According to RPBE at r²SCAN's lattice, the Si–Li complex (SiAl–LiAl) in wurtzite aluminum nitride (charge -1, C1 symmetry) has a bond length Si-N (the shortest at the defect) of 1.712 Å.